First-principles data

Within r2SCAN+rVV10, HoO(OH) [Pmn2_1] is found to have a density of 7.84 g/cm³ and an energy above competing phases of 33 meV/atom.
Within PBE, CrPt3 [Pm-3n] is found to have a density of 16.92 g/cm³, an energy above competing phases of 305 meV/atom, a cohesive energy of 5.13 eV/atom and a states at Fermi level of 1.44 per eV per atom.
Hf3Fe2IrSb3 [Imm2] was studied in PBE, where its density equals 11.17 g/cm³, its energy above competing phases equals -58 meV/atom, its cohesive energy equals 5.48 eV/atom and its states at Fermi level equals 0.74 per eV per atom.
Within r²SCAN, Li2ZnO2 [I4/mmm] (no spin) is found to have a density of 3.58 g/cm³ and a cohesive energy of 3.72 eV/atom.
ScTiCl6 [P-1] (no spin) was studied in r2SCAN+rVV10, where its density equals 2.52 g/cm³ and its cohesive energy equals 4.28 eV/atom.
Na2CdPb [P6_3/mmc] was studied in r²SCAN, where its density equals 5.30 g/cm³, its energy above competing phases equals -36 meV/atom, its cohesive energy equals 1.75 eV/atom and its states at Fermi level equals 0.06 per eV per atom.
Ti3Ir3Bi2Sb [P3m1] was studied in r2SCAN+D4, where its density equals 11.67 g/cm³ and its energy above competing phases equals 55 meV/atom.
Within PBE, Mn2Hf3Ta2O13 [Cm] is found to have a density of 7.28 g/cm³, an energy above competing phases of 26 meV/atom and a cohesive energy of 7.01 eV/atom.
Li5Ni3O8 [Cm] was studied in r²SCAN, where its density equals 4.45 g/cm³, its energy above competing phases equals 34 meV/atom and its cohesive energy equals 4.40 eV/atom.
NaCoSnO4 [P-6] was studied in r²SCAN, where its density equals 6.00 g/cm³, its energy above competing phases equals 79 meV/atom and its cohesive energy equals 4.55 eV/atom.
In the lab, Li4SnS4 (orthorhombic, Pnma) shows a density of 2.6 g/cm³ (100 K, X-ray density). Li4SnS4 [C2/c] was studied in PBEsol, where its density equals 2.70 g/cm³.
Within r2SCAN+rVV10, B2H5Cl [P2_1] is found to have a density of 1.05 g/cm³, an energy above competing phases of 6 meV/atom and a cohesive energy of 3.43 eV/atom.